First-principles data

gas-phase protolytic ligand exchange between Al(CH$_{3}$)$_{2}$Cl and CH$_{3}$CH(CH$_{3}$)OH forming Al(CH$_{3}$CH(CH$_{3}$)O)(CH$_{3}$)Cl and CH$_{4}$ was studied in transition-state theory with Eckart tunneling on PW6B95-D3(BJ)//ωB97X-D3(BJ) (remark: the same calculation in ωB97M-V missed its lab check on rates; overstated, as the saddle lies below the reactants), where its log10 k$_{HPL}$ at 100 °C (k in cm³/molecule/s) equals -12.5, its log10 k$_{HPL}$ at 200 °C (k in cm³/molecule/s) equals -13.2, its log10 k$_{HPL}$ at 300 °C (k in cm³/molecule/s) equals -13.6 and its log10 k$_{HPL}$ at 400 °C (k in cm³/molecule/s) equals -13.9.

Within LAK on r2SCAN geometries, an O atom (bonded to 3 Ga; 3.89 Å from the defect) at an O vacancy with one H 2.4 Å away (charge -1; as H on metal; the missing O was bonded to 2 Ga and 1 Zn; the metals nearest to the vacant site are Ga at 1.5 Å, Zn at 1.7 Å, Ga at 2.1 Å, Ga at 2.6 Å and Ga at 2.9 Å) in amorphous Ga-Zn oxide (Ga:Zn = 5:1) (remark: such values missed their lab check; a learned potential made the glass; metals trap two of the electrons) is found to have a ¹⁷O quadrupolar coupling constant C_Q of 5.20 MHz.

Within RPBE, zirconium disilicide [#63] (C49 structure, axes c < a < b, in tension along [010], other stresses relaxed) (remark: not checked against measurements) is found to have a nominal tensile strain at the stress maximum of 20 %.

cyclo[C(O)CCHCH$_{2}$CHCCH$_{2}$CH$_{2}$](ads) → CCHCH$_{2}$CHCCH$_{2}$CH$_{2}$CO(ads) on Pt(111) was studied in r2SCAN+rVV10//rev-vdW-DF2 (remark: the same calculation in rev-vdW-DF2 missed its lab check), where its activation energy (E$_{a}$) relative to the adsorbed reactant state equals 0.92 eV.

Within r2SCAN+rVV10, the band of the C-C stretch of CH3 bonded to C (mixed with the C-C stretch of CH2 bonded to C and Si; one mode per cell) at the reacting site after the step O-H* + Si(nPr)(OMe)3 → O-Si(nPr)(OMe)2* + MeOH on amorphous SiO$_{2}$ surface carrying 4.1 × 10¹⁴ OH/cm² (1.5 nm² cell) (remark: such values missed their lab check in r2SCAN+rVV10; one small patch, and a learned potential made the glass; the product may have lower forms) is found to have a band position (harmonic approximation) of 1047 cm-1 and a harmonic band position after H → D exchange of 866 cm-1.

CH2 adsorbed on Mo(110) precovered with 1.1 PhMe per nm² (1.75 nm² cell) was studied in optB88-vdW//rev-vdW-DF2 (remark: the same calculation in rev-vdW-DF2 missed its lab check on clean surfaces; the clean surface's cell may differ in width), where its change in adsorbate binding energy from the clean surface (positive = weakened, negative = strengthened) equals -0.02 eV.

An O atom (neighbours Zn at 2.03 Å (which has 4 O), Zn at 2.06 Å (4 O), Zn at 2.11 Å (5 O), In at 2.38 Å (6 O)) in a-InZnO (In:Zn = 1:2) (defect-free, quenched sample 1, 1 eV broadening, energy scale calibrated to ZnO's measured peak) was studied in r2SCAN with a full core hole (remark: such values missed their lab check; a learned potential made the glass), where its E$_{onset}$ (O K-edge, σ = 0.25 Mb) equals 531.43 eV, its intensity-weighted mean energy of the O K-edge absorption (528–548 eV) equals 537.83 eV, its O K-edge XANES peak energy (peak 1 of 2) equals 534.1 eV and its O K-edge absorption peak energy (2nd of 2 peaks) equals 536.9 eV.

Within RPBE ΔSCF on r2SCAN+rVV10 geometries, a C atom (bonded to 2 F, and to 2 Ru of the surface) of intact adsorbed CF2 on Ru(0001) with a quarter monolayer of atomic oxygen adsorbed at hcp hollows in a (2×2) arrangement (coverage 0.99 per nm²) (remark: not checked against measurements; at best metastable, as a reacted form is lower) is found to have a shift in C 1s core ionisation energy (binding energy plus adsorbate-free surface work function) relative to carbon attached to 2 F in CF$_{2}$ gas of -6.13 eV.

a 6-atom antimony nucleus on the clean MgO(100) surface (lowest form found, unreacted with the surface) was studied in r2SCAN+rVV10 (remark: this method missed its lab check), where its binding energy per atom relative to isolated adatoms (positive = bound) equals 1.71 eV, its energy to remove one atom from the cluster as an isolated adatom equals 2.18 eV, its binding energy per atom relative to free atoms (positive = bound) equals 2.39 eV, its fragmentation energy into adsorbed clusters of 4 and 2 atoms equals 1.01 eV and its fragmentation energy into adsorbed clusters of 3 and 3 atoms equals 1.53 eV.

Within GGA-PBEsol, the band of the bend of CH bonded to two C (the 9th highest in wavenumber of 9 such; one mode per cell) at the reacting site after the step O-H* + SiPh(OMe)3 → O-SiPh(OMe)2* + MeOH on hydroxylated α-Al2O3(0001), with 15.3 bridging OH per nm² (1.4 nm² cell) (remark: not checked against measurements; the product may have lower forms) is found to have an infrared intensity per cell for polarization perpendicular to the surface of 32 km/mol.

Within r²SCAN, oxygen interstitial migration in diniobium nitride [#162] (at the highest saddle for diffusion in three dimensions, O next to 4 Nb and 3 N) is found to have an energy ħω of the lower of the two O modes transverse to the diffusion path (frozen lattice) of 79 meV and a vibrational quantum of O for the higher of two modes orthogonal to the reaction coordinate (rigid host) of 82 meV.

Within r2SCAN+rVV10, Br-covered Pd(111) at a coverage of 11.4 Br atoms/nm², starting from the clean surface (0.79 nm² cell) (remark: a rebuilt layer, which a real surface needn't reach; from a provisional projection; its electronic state is in doubt; r2SCAN+rVV10's magnetism here may be an artefact) is found to have an avg. ICOHP(Pd–Pd) of intact backbonds before modification (lifted surface Pd bound to 4 added Br) of -0.96 eV and an average ICOHP of the intact back bonds to Pd after modification, for a lifted surface Pd atom bonded to 4 added Br of -0.21 eV.

Within r²SCAN, Ca migration by the vacancy mechanism in Cu [Fm-3m] (on Cu's site, paired with a vacancy of Cu) (remark: not checked against measurements) is found to have a migration barrier in all three dimensions of 0.95 eV, a highest saddle-point energy for solute jumps, relative to the most stable solute–vacancy pair of 0.95 eV and a binding energy of the solute–vacancy pair (positive values mean binding) of 0.76 eV.

Within r2SCAN with HSE06 band edges, a silicon-for-gallium substitution (SiGa) in luzonite Ga$_{0.75}$Al$_{0.25}$As [#215] (an ordered alloy, in the growth that favours it most, with chemical potentials relative to the elements of -0.16 eV for Si and -0.82 eV for Ga) (remark: not checked against measurements) is found to have a defect formation energy of the +1 charge state for E$_{F}$ at the valence band edge of -0.45 eV, a defect formation energy of the -1 charge state for E$_{F}$ at the valence band edge of 3.35 eV and a defect formation enthalpy with the Fermi energy at midgap of 0.39 eV.

Within optB88-vdW//rev-vdW-DF2, the reaction C6H6* → cyclo[CCHCHCHCHCH]* + H* on Si/Ti-terminated Ti5Si3(0001) (remark: not checked against measurements; the program warned about an electronic state) is found to have a ΔE of reaction with adsorbates at infinite separation of -0.74 eV.

Within HSE, an antimony-for-zirconium substitution (SbZr) in monoclinic zirconia [#14] (net spin 1 μB at charge 0 and 0 μB at charge -1) (remark: one charge is never the lowest (negative U); the host also self-traps holes; such values missed their lab check) is found to have a PL band width W(0 K) for hole capture by the -1 state of 0.53 eV.

near-interface N_O in an a-HfO$_{2}$/a-In$_{3}$GaZn$_{2}$O$_{8}$ stack (2.6 Å into the amorphous In3GaZn2O8 from interface 1) was studied in TASK (remark: one site in one model; a metastable level in HSE06; the glass itself may hold the carrier; the same calculation in HSE06 missed its lab check), where its (0/-1) charge transition level above the VBM of amorphous In$_{3}$GaZn$_{2}$O$_{8}$ equals 0.52 eV.

Within r2SCAN on r2SCAN+rVV10 geometries, the reaction Sn-O + H2 → Sn-H + H-O of one molecule with one Sn-O bond in glassy ZnSnO$_{3}$ (at one 1.96 Å bond picked for a low product, with the attacked Sn bonded to 5 O, and the leaving O to 1 Sn and 2 Zn at angles of 110° and 112° to the bond) (remark: not checked against measurements; a learned potential made the glass; the search is unsure in glasses with a metal) is found to have a pre-reactive complex energy relative to the separated reactants (free molecule and empty glass) of 0.74 eV.

the dissociation of adsorbed Al(C$_{2}$H$_{5}$)$_{3}$ into adsorbed Al(C$_{2}$H$_{5}$)$_{2}$ and C$_{2}$H$_{5}$ on the Al/Sc-terminated Al$_{3}$Sc(111) surface already bearing 5.2 C$_{2}$H$_{5}$ per nm² (1.16 nm² cell) was studied in optB88-vdW//rev-vdW-DF2 (remark: the same calculation in rev-vdW-DF2 missed its lab check on clean surfaces' barriers; the layer rearranges into a higher form than its reference, and a lower one may exist; it binds differently on the clean surface), where its transition-state destabilization relative to the clean surface, both energies referenced to the gas (positive = less stable) equals 2.43 eV.

Within HSE06 on r2SCAN+rVV10 geometries, wurtzite GaN with Be on 25% of the cation sites and Si on 25% of the cation sites (stress-free, one quasi-random Ga24Be12Si12N48 cell, lowest unconstrained path found for polarization reversal in 48 formula units) (remark: not checked against measurements) is found to have a barrier height for polarization switching of 88.8 meV per formula unit.

An ordered monolayer of the amine C8H19N (R-NH2 → RNH2*, R = octyl) on clean hexagonal La$_{2}$O$_{3}$(0001) slab (2.99 molecules per nm², 2 per cell) was studied in rev-vdW-DF2 (remark: this kind of calculation missed its lab check; such changes were mostly too negative), where its ΔWF upon coating (vacuum-level offset, band bending not included) equals -1.15 eV.

Within optB86b-vdW on r2SCAN geometries, W migration by the vacancy mechanism in Mo3Si [Pm-3n] (on Mo's site, paired with a vacancy of Mo, rich limits set by the pure elements or spontaneous vacancies, ignoring other compounds) (remark: the same calculation in r2SCAN missed its lab check; an upper bound; diffusion in real samples may be far faster) is found to have a Q with thermal equilibrium vacancies (Mo-rich limit) of 5.20 eV and a Q with thermal equilibrium vacancies (Si-rich limit) of 4.79 eV.

Within HSE06 on r2SCAN geometries, a Ga atom (bonded to 4 O; 2.83 Å from the defect) at interstitial H (charge -1; as H on metal; nearest metals In at 1.8 Å, In at 2.1 Å, Ga at 2.7 Å, Ga at 2.8 Å and In at 3.2 Å) in amorphous In-Ga-Zn-O (In:Ga:Zn = 2:3:1) (remark: such values missed their lab check; a learned potential made the glass; the structure isn't a minimum in HSE06; usually not the lowest form at this charge; includes a lasting rearrangement of the glass) is found to have a ⁷¹Ga C_Q of -23.0 MHz.

Within PBE0-D3(BJ)//ωB97X-D3(BJ), the gas-phase dissociative ionization e⁻ + Nb(SiMe3)Cl4 → NbCl4 + SiMe3⁺ + 2 e⁻ (remark: not checked against measurements) is found to have a thermochemical threshold at 0 K of 7.80 eV.

Within r²SCAN, 3C-SiC (F-43m) with Ti on 3.12% of the Si sites (1.5×10²¹ cm⁻³) (periodic array of neutral dopants, at the undoped r2SCAN lattice) (remark: not checked against measurements) is found to have a mean linear strain ε$_{lin}$ if the fixed-cell constraint were released of 0.275 %, a fractional lattice constant change divided by dopant number density of 1.82 Å3 and a theoretical lattice-strain contribution to the doping-induced band gap change of 0.005 eV.

An O atom (bonded to 1 In and 2 Ga; 1.62 Å from the defect) at an O vacancy holding two H (charge +2; as one H on metal and a hydroxyl; the missing O was bonded to 3 Ga; nearest metals Ga at 1.8 Å, Ga at 2.1 Å, Ga at 2.1 Å, Ga at 3.1 Å and Ga at 3.6 Å) in a-InGaO (In:Ga = 1:5) was studied in LAK on r2SCAN geometries (remark: such values missed their lab check; a learned potential made the glass), where its ¹⁷O quadrupolar coupling constant C_Q equals 3.78 MHz.

Within G0W0@ωB97X-D3(BJ)//ωB97X-D3(BJ), gaseous TiCl2(NMe2)2 (name: dichlorobis(dimethylamido)titanium) (remark: not checked against measurements) is found to have a binding energy of occupied level 1 counted down from the HOMO, degenerate levels counted once of 9.0 eV, a binding energy of occupied level 2 counted down from the HOMO, degenerate levels counted once of 9.3 eV, a binding energy of occupied level 3 counted down from the HOMO, degenerate levels counted once of 11.0 eV, a binding energy of occupied level 4 counted down from the HOMO, degenerate levels counted once of 11.4 eV, a binding energy of occupied level 5 counted down from the HOMO, degenerate levels counted once of 11.9 eV and a binding energy of occupied level 6 counted down from the HOMO, degenerate levels counted once of 12.0 eV.

the reaction Ni(CH2CHCH2)(Cp)* → Ni(cyclo[CCHCHCHCH])(CH2CHCH2)* + H* on Si-terminated NiSi2(111) precovered with 5.2 CH2CHCH2 per nm² (1.15 nm² cell) was studied in harmonic transition-state theory on r2SCAN+rVV10//rev-vdW-DF2 (remark: the same calculation in rev-vdW-DF2 missed its lab check on clean surfaces' barriers; the surface itself rearranges; the layer rearranges into a lower form than its reference; the layer has a lower arrangement that the search missed; the saddle has no imaginary mode on a rigid slab; counts from the reactant's rearranged layer; the search may have missed a lower arrangement of the layer; a lower path may have been missed; may be too fast, as any rise to the separated fragments isn't counted), where its log10 of the forward rate coefficient in s⁻¹ at 200 °C equals -14.7, its log10 of the forward rate coefficient in s⁻¹ at 300 °C equals -10.0 and its log10 of the forward rate coefficient in s⁻¹ at 400 °C equals -6.8.

Within PBEsol on HSE06 geometries, the complex formed by a tungsten-for-hafnium substitution and a hafnium vacancy (WHf–VHf) in ordered Hf$_{0.5}$Zr$_{0.5}$O$_{2}$ [#7] (polar orthorhombic phase, Hf and Zr in alternate (001) planes, charge -1, spin 1/2, about C1 symmetry, nucleus: Hf with 7 O at 2.02 to 2.26 Å, 2.12 Å from the atom with the most spin) (remark: this charge is never the stable one; the isotropic part lacks core polarization) is found to have a ¹⁷⁷Hf Fermi contact hyperfine interaction of -18.9 MHz and a ¹⁷⁷Hf anisotropic hyperfine parameter b (A∥ = a + 2b) of 1.20 MHz.

Within RPBE on r2SCAN geometries, manganese diffusion via vacancies in niobium disilicide [#180] (on Nb's site, paired with a vacancy of Nb) is found to have a Mn magnetic moment in the lowest-energy configuration of 0.36 Bohr magnetons.

Within LAK on r2SCAN geometries, an H atom (neighbours In at 1.89 Å (which has 5 O), In at 1.95 Å (5 O); nearest O at 2.60 and 2.69 Å) at an O vacancy holding one H (charge -1; as H on metal; the missing O was bonded to 2 In and 1 Ga; nearest metals In at 1.9 Å, In at 2.1 Å, Ga at 2.4 Å, Ga at 3.3 Å and Ga at 3.4 Å) in amorphous In-Ga-Zn oxide (In:Ga:Zn = 3:2:1) (remark: such values missed their lab check, which had only other elements; a learned potential made the glass; it may ionize in a larger cell; metals trap two of the electrons, and in HSE06 such forms are almost never as stable as charge +1) is found to have a quadrupolar coupling C_Q(²H) of 0.063 MHz and an asymmetry parameter η of the electric field gradient tensor of 0.15.

Within RPBE, cluster of 3 Mn atoms on Ti(0001) (lowest form found, unreacted with the surface) (remark: the same calculation in r2SCAN+rVV10 missed its lab check; rests on an intact structure that is metastable against reacting with the surface; the slab's magnetism may be an artefact; its magnetic state differs between methods) is found to have a binding energy per atom relative to isolated adatoms (positive = bound) of 0.17 eV, an energy to remove one atom from the cluster as an isolated adatom of 0.31 eV and a binding energy per atom relative to free atoms (positive = bound) of 2.96 eV.